DFT results

| formula | symmetry | theory | result |
|---|---|---|---|
| C13H7ClF3NO2S | P-1 | HSE | calculated band-gap energy 3.0 eV |
| MgTaRu2 | Fm-3m | r²SCAN | average Bader charge of Mg 1.59 e; average Bader charge of Ta 1.19 e; average Bader charge of Ru -1.39 e |
| ScRh2 | Fd-3m | r²SCAN | optical absorption per unit volume of a small spherical particle in water between 400 and 700 nm 11 μm²/μm³; optical absorption per unit volume of a small spherical particle in water between 700 and 1350 nm 2.7 μm²/μm³ |
| ZnGa3ON3 | P1 | r²SCAN | bulk-to-shear modulus ratio 1.99; vl 6.99 km/s; speed of sound (transverse waves) 3.83 km/s; vm 4.27 km/s; θ_Debye 563 K; κph,min 1.6 W/m-K |
| Mo2P4O15 | P21 | r²SCAN+U | minimum P–O interatomic distance 1.48 Å; minimum Mo–O interatomic distance 1.65 Å |
| Cu2MnCr3S8 | Pmna | HSE | calculated band-gap energy 0.0 eV |
| Pt5P2 | C2/c | r²SCAN | optical absorption per unit volume of a small spherical particle in water between 400 and 700 nm 14 μm²/μm³; optical absorption per unit volume of a small spherical particle in water between 700 and 1350 nm 4.5 μm²/μm³ |
| La2Bi4O9 | P-3c1 | HSE | calculated band-gap energy 3.0 eV |